First-principles data

According to RPBE//rev-vdW-DF2, Al(CH3)I2(ads) → AlI2(ads) + CH3(ads) on γ-TiAl(110) with Al termination (remark: this method puts whole depositions too far uphill) has a reaction energy relative to isolated adsorbed species, without coadsorbate interactions of 0.06 eV.

According to r²SCAN+rVV10, wurtzite GaN with Ca on 25% of the cation sites and Sn on 25% of the cation sites (stress-free, one quasi-random Ga24Ca12Sn12N48 cell) (remark: this method missed its lab check; the gap is narrow, which makes responses unsure) has a basal-plane high-frequency permittivity ε∞,11, 3 ∥ c of 6.30 and an ε∞,∥ of 6.55.